Calculated properties

At the r2SCAN+rVV10 level, RuO₂ (100) grown on GaSb (110) shows a shortest distance across of 1.90 Å and an interface dipole of 1.05 eV. At the r2SCAN+rVV10 level, Co₂MnSi (111) grown on SrWO₄ (112) (remark: this method failed a lab check: work of separation) shows a work of separation of 1.32 J/m².